formula	space group	theory	result
ordered Sr0.25Ca0.75HfO3	No. 6	r2SCAN	elastic constant C11 282 GPa; elastic constant C12 92.2 GPa; elastic constant C13 123 GPa; elastic constant C22 312 GPa; elastic constant C23 93.8 GPa; elastic constant C33 310 GPa
brownmillerite-type Ca2Al2O5	-	r2SCAN	elastic constant C44 73.7 GPa; elastic constant C55 97.3 GPa; elastic constant C66 108 GPa
CaAlO(BO3)	No. 37	r2SCAN	elastic constant C44 14.1 GPa; elastic constant C55 43.0 GPa; elastic constant C66 31.0 GPa
CaYAlO4	I4mm	r2SCAN	elastic constant C11 321 GPa; elastic constant C12 82.6 GPa; elastic constant C13 124 GPa; elastic constant C33 329 GPa; elastic constant C44 125 GPa; elastic constant C66 122 GPa
Li2AgSb	No. 216	r2SCAN	elastic constant C11 59.7 GPa; elastic constant C12 45.9 GPa; elastic constant C44 52.2 GPa
AgMg2GaSe4	No. 121	r²SCAN+rVV10 and r²SCAN	elastic constant C11 71.0 GPa; elastic constant C12 49.3 GPa; elastic constant C13 48.3 GPa; elastic constant C33 63.8 GPa; elastic constant C44 23.9 GPa; elastic constant C66 25.6 GPa
Ca2CdP2	No. 36	r2SCAN	elastic constant C11 129 GPa; elastic constant C12 35.3 GPa; elastic constant C13 30.5 GPa; elastic constant C22 97.0 GPa; elastic constant C23 36.1 GPa; elastic constant C33 65.9 GPa
γ-eucryptite (LiAlSiO4)	Pc	r2SCAN	elastic constant C44 44.2 GPa; elastic constant C55 41.1 GPa; elastic constant C66 39.2 GPa; elastic constant C15 -5.5 GPa; elastic constant C25 -9.2 GPa; elastic constant C35 0.4 GPa
Zn2GeSiAs4	I-4	r2SCAN	elastic constant C16 0.5 GPa
Ba2BiAlSe5	No. 36	r²SCAN+rVV10 and r²SCAN	elastic constant C11 84.5 GPa; elastic constant C12 26.2 GPa; elastic constant C13 33.0 GPa; elastic constant C22 57.1 GPa; elastic constant C23 31.6 GPa; elastic constant C33 53.7 GPa
YNbIr2Sb2	No. 31	r2SCAN	elastic constant C11 243 GPa; elastic constant C12 96.3 GPa; elastic constant C13 101 GPa; elastic constant C22 220 GPa; elastic constant C23 92.8 GPa; elastic constant C33 238 GPa
Mg2InSbO6	R3	r2SCAN	elastic constant C15 -4.8 GPa
BaAu2GeSe2S2	C2	r²SCAN+rVV10 and r²SCAN	elastic constant C44 8.1 GPa; elastic constant C55 13.6 GPa; elastic constant C66 8.8 GPa; elastic constant C15 -13.5 GPa; elastic constant C25 2.4 GPa; elastic constant C35 -8.5 GPa
ZnAl2Te4	No. 111	r²SCAN+rVV10 and r²SCAN	elastic constant C11 60.9 GPa; elastic constant C12 35.6 GPa; elastic constant C13 29.0 GPa; elastic constant C33 60.8 GPa; elastic constant C44 30.8 GPa; elastic constant C66 36.6 GPa
ordered Mg0.25Cd0.25Zn0.5O	No. 121	r2SCAN	elastic constant C11 160 GPa; elastic constant C12 123 GPa; elastic constant C13 120 GPa; elastic constant C33 144 GPa; elastic constant C44 55.9 GPa; elastic constant C66 59.0 GPa
SrAl2SiO3N2	No. 19	r2SCAN	elastic constant C11 219 GPa; elastic constant C12 87.1 GPa; elastic constant C13 65.3 GPa; elastic constant C22 257 GPa; elastic constant C23 95.1 GPa; elastic constant C33 183 GPa
Ag2HgSiTeS3	Cm	r²SCAN+rVV10 and r²SCAN	elastic constant C44 21.5 GPa; elastic constant C55 16.1 GPa; elastic constant C66 9.1 GPa; elastic constant C15 0.4 GPa; elastic constant C25 1.7 GPa; elastic constant C35 0.9 GPa
La6MnSn2S14	No. 143	r²SCAN and PBEsol+U	elastic constant C15 1.3 GPa
CuMgMn3O8	No. 8	r²SCAN+U and HSE06	elastic constant C46 28.5 GPa
ZnGa2Se2S2	No. 5	r2SCAN	elastic constant C44 41.5 GPa; elastic constant C55 18.6 GPa; elastic constant C66 40.1 GPa; elastic constant C15 -1.5 GPa; elastic constant C25 -0.1 GPa; elastic constant C35 0.7 GPa
Ga5P3Se3	No. 25	r2SCAN	elastic constant C44 41.9 GPa; elastic constant C55 50.8 GPa; elastic constant C66 18.9 GPa
Cs4Au6S5	No. 157	r²SCAN+rVV10 and r²SCAN	elastic constant C11 28.9 GPa; elastic constant C12 14.0 GPa; elastic constant C13 14.1 GPa; elastic constant C33 18.5 GPa; elastic constant C44 11.0 GPa; elastic constant C15 4.1 GPa
Cd4BeSe5	No. 82	r²SCAN+rVV10 and r²SCAN	elastic constant C11 78.9 GPa; elastic constant C12 44.5 GPa; elastic constant C13 51.0 GPa; elastic constant C33 76.4 GPa; elastic constant C44 27.1 GPa; elastic constant C66 21.7 GPa
In4P6N12S	No. 8	r2SCAN	elastic constant C46 1.6 GPa
BaZrGe2O7	No. 5	r2SCAN	elastic constant C46 18.1 GPa
Hf3O3N2	No. 8	r2SCAN	elastic constant C46 -0.3 GPa
Sr3Co2O5Cl2	No. 44	r²SCAN+U and HSE06	elastic constant C44 38.4 GPa; elastic constant C55 77.1 GPa; elastic constant C66 43.0 GPa
SrSiO3	No. 19	r2SCAN	elastic constant C11 124 GPa; elastic constant C12 44.4 GPa; elastic constant C13 30.9 GPa; elastic constant C22 121 GPa; elastic constant C23 36.9 GPa; elastic constant C33 111 GPa
ordered Hg0.5Zn0.5Se	No. 8	r²SCAN+rVV10 and r²SCAN	elastic constant C44 24.7 GPa; elastic constant C55 20.6 GPa; elastic constant C66 14.2 GPa; elastic constant C15 2.1 GPa; elastic constant C25 6.1 GPa; elastic constant C35 -9.1 GPa
GaAl2N3	No. 9	r2SCAN	elastic constant C44 108 GPa; elastic constant C55 108 GPa; elastic constant C66 145 GPa; elastic constant C15 52.8 GPa; elastic constant C25 -52.8 GPa; elastic constant C35 -0.6 GPa
Sn3PS4F3	No. 146	r2SCAN	elastic constant C15 0.1 GPa
Gd3InO6	No. 36	r²SCAN and HSE06	elastic constant C11 233 GPa; elastic constant C12 80.9 GPa; elastic constant C13 88.4 GPa; elastic constant C22 218 GPa; elastic constant C23 73.4 GPa; elastic constant C33 297 GPa